We ran DFT-LDA on WZrTi2Si8 [Amm2] (on the lattice of HfZrTi2Si8) and found that its density of states within about 0.4 eV of the Fermi energy is 0.434 states/eV per atom.
When ReSTe [P-3m1, No. 164] is calculated with LAK, the density of states within about 0.2 eV of the Fermi energy is 0.680 states/eV per atom.
We ran optB88-vdW on ordered Cd0.5Zn0.5S [R3m, No. 160] ((0001)-plane biaxial strain: -3%, cell clamped out of plane) and found that its calculated E_g is 1.41 eV.
We ran DFT (PBE) on a 2D sheet of lead selenide (biaxially strained in plane by +1.2%) and found that its electron affinity is 3.30 eV.
We ran DFT (PBE) on MnCuCd2 [P4/mmm, No. 123] and found that its density of states within about 0.2 eV of the Fermi energy is 0.629 states/eV per atom, its spin polarisation near the Fermi level is -49.05 % and its maximum spin magnetic moment on a single atom is 3.660 μB.
When TaO2 [Pa-3] is calculated with r2SCAN meta-GGA, the density of states within about 0.4 eV of the Fermi energy is 0.722 states/eV per atom.
When Ta3AlC4 [Cmmm, No. 65] is calculated with MACE-MPA-0 (machine-learned potential), the enthalpy of formation is -0.37 eV atom⁻¹.
When Ba3B2As4 [P212121] (+2% biaxial strain in the (010) plane, other dimensions held) is calculated with DFT (PBE) (remark: doubtful), the effective mass of electrons is 0.81 m_0.
We ran DFT (PBEsol) on YFe3GaBi [P-6m2, No. 187] (+3% [1-100] uniaxial strain) and found that its a-axis length is 5.503 Å, its cell length c is 4.049 Å, its density ρ is 8.543 g/cm^3, its mean nearest-neighbor separation is 2.590 Å, its shortest Y–X distance (X in the first shell) is 3.105 Å and its longest center-to-vertex distance in the Y coordination polyhedron is 3.492 Å.
We ran PBE+D3(BJ) on Ti2Se2STe [P3m1, No. 156] and found that its atomic volume is 21.5 Å^3/atom.
We ran DFT (PBE) on PtNi3Ge2Si2 [Pm, No. 6] (+0.5% [010] uniaxial strain) and found that its density of states within about 0.4 eV of the Fermi energy is 0.303 states/eV per atom.
We ran r2SCAN meta-GGA on NaPO3 [R-3c] (+3% biaxial strain in the (0001) plane, other dimensions held) (remark: doubtful) and found that its E_strained − E_unstrained is 6.336 meV per atom.
We ran PET-OMat-S (machine-learned potential) on Ni2PCl [P3m1, No. 156] and found that its G_H is 16.81 GPa, its VRH-averaged elastic modulus E is 46.52 GPa, its elastic modulus C11 is 69.67 GPa, its elastic modulus C12 is 46.08 GPa, its elastic modulus C13 is 63.53 GPa and its elastic modulus C33 is 195.3 GPa.
When Sr2Pb2O3S [Fmm2, No. 42] (biaxial ε_∥ = -1.6%, (001) plane) is calculated with rev-vdW-DF2, the calculated E_g is 0.87 eV.
We ran PBE+rVV10L on Hf2W2C3 [R-3m] (remark: doubtful: it includes the strain energy of another functional's geometry) and found that its enthalpy of formation is -0.26 eV atom⁻¹.
When ordered Sn0.125Ge0.625Si0.25 [R3m, No. 160] ((0001)-plane biaxial strain: +1.5%, cell clamped out of plane) is calculated with DFT (PBE), the density of states within about 0.2 eV of the Fermi energy is 0.049 states/eV per atom, the E_strained − E_unstrained is 4.765 meV per atom and the average in-plane normal stress (+ tensile, − compressive) is 2.136 GPa.
We ran r2SCAN+rVV10 on ordered Ge0.1Si0.9 [R3m, No. 160] (remark: doubtful: it includes the strain energy of another functional's geometry) and found that its enthalpy of formation is 0.01 eV atom⁻¹.
When cubic potassium bismuthide is calculated with GW (G0W0@PBE), the calculated minimum vertical band gap is 0.744 eV.
We ran r2SCAN meta-GGA on monoclinic lanthanum tantalate (+0.5% [010] uniaxial strain) and found that its longest center-to-vertex distance in the O coordination polyhedron is 2.050 Å and its average strain perpendicular to the loading direction is -0.149 %.
We ran PBE+D3(BJ) on ordered Hf0.75Zr0.25Se2 [C2/m, No. 12] ((100)-plane biaxial strain: +2%, cell clamped out of plane) and found that its hole effective mass (harmonic mean over directions) is 0.427 m_0, its E_strained − E_unstrained is 8.064 meV per atom and its average in-plane normal stress (+ tensile, − compressive) is 2.617 GPa.
When ordered Ge2.5Si0.5N4 [I-4, No. 82] (applied [100]–[001] shear of +2.25%) is calculated with HSE06@PBE, the calculated minimum vertical band gap is 3.388 eV.
We ran r2SCAN meta-GGA on HfZr2SiO8 [I-4, No. 82] (remark: doubtful: it includes the strain energy of another functional's geometry) and found that its enthalpy of formation is -3.62 eV atom⁻¹.
We ran mBJ on galaxite (manganese aluminate) and found that its net spin moment is 0.00 μB/atom.
We ran DFT (PBEsol) on Co2Ni2Mn [R-3m, No. 166] and found that its net spin moment is 0.44 μB/atom.